crystal  case  functional  remark  result
fluorinated monoclinic ZrO₂(001) with 7.5 bridging F per nm²  recoil ejection of O from the surface, single trajectory, O bonded to 3 Zr atoms of the slab and 1.75 Å lower than the highest atom, given 12.27 eV of kinetic energy along the outward normal, 1.07 nm² supercell, T = 0 K  r2SCAN molecular dynamics  -  rise in potential energy 43.21 fs into the simulation 9.51 eV; rise in potential energy 55.35 fs into the simulation 10.22 eV; rise in potential energy 67.43 fs into the simulation 10.63 eV; rise in potential energy 84.11 fs into the simulation 10.88 eV
pristine copper (111) surface  one impact of a neutral 25 eV Cl atom, arriving at 90° to the surface plane, directed at a point 0.1 Å from the highest copper atom, line of approach 0.10 Å from top Cu and 1.36 Å from Cu 2.1 Å down from the top, target at 0 K, depths beneath the host's outermost atom, negative toward the vacuum  r2SCAN molecular dynamics  one trajectory, not a mean  rise in potential energy 504.9 fs into the simulation 6.29 eV
p(2×2)-reconstructed clean Ge(100) with buckled dimers  one impact of a neutral 50 eV Ar atom, incident along the normal, aimed at a point 0.1 Å from the middle of the widest gap between the top atoms, on a line that passes 1.88 Å from Ge 1.6 Å below the top and 0.26 Å from Ge 3.0 Å below the top, slab at 0 K, depth below the host's uppermost atom (above it counts as negative)  r2SCAN molecular dynamics  one trajectory, not a mean  rise in potential energy 0.8 fs into the simulation -0.03 eV; rise in potential energy 5 fs into the simulation 0.00 eV; rise in potential energy 9.2 fs into the simulation 0.19 eV; rise in potential energy 13.4 fs into the simulation 0.95 eV; rise in potential energy 17.7 fs into the simulation 3.44 eV; rise in potential energy 22.1 fs into the simulation 9.88 eV
amorphous HfO₂ with 6.7 OH per nm², then with OH replaced by F at 5.0 per nm²  recoil ejection of HfF from the surface, outward-normal kick to the whole HfF group incl. shared ligands, 5 Hf-O and 1 F-Hf bonds to the surface, Hf 4.36 Å below the highest atom, 1.19 nm² cell, 0 K, one trajectory, 26.71 eV recoil  r2SCAN molecular dynamics  may be off, as the trajectory didn't conserve energy well; a learned potential made the glass  rise in potential energy 94.3 fs into the simulation 12.26 eV; rise in potential energy 112.3 fs into the simulation 12.81 eV; rise in potential energy 136.3 fs into the simulation 14.39 eV; rise in potential energy 157.3 fs into the simulation 14.40 eV; rise in potential energy 181.3 fs into the simulation 13.27 eV; rise in potential energy 211.3 fs into the simulation 15.76 eV